DFT results

- surface-hydroxylated m-HfO2(-111) (2.3 OH_t and 2.3 OH_br per nm²), surface O atom (bonded to Hf, and to Zn of the adsorbate; 0.1 Å above the adsorbate-free surface's top heavy atom) beside the adsorbed product of the step O-H* + O-ZnEt* → (O)2Zn* + C2H6 (earlier: ZnEt2 binds at O-H and loses Et as C2H6), adsorbed at an areal density of 0.76/nm²: r2SCAN+rVV10 (remark: the product may have lower forms) internuclear distance of the oxygen-hafnium bond 1.99 Å, O(surface)-Zn(adsorbate) bond distance 1.75 Å